Compound  Symmetry  Case  Method  Remark  Calculated energy gap [eV]
monoclinic Sb4S3Te3  Cm  2D sheet, 1-layer  PBE+D3(BJ)  -  0.9
orthorhombic YScInN3  Imm2  -  HSE03  -  2.1
orthorhombic InGa2Al2As5  Imm2  -  RPBE  -  1.2
Ge4S5Se3  -  2D sheet  HSE  doubtful: the step to a band edge, which was taken from another method's bands, may not hold here  0.6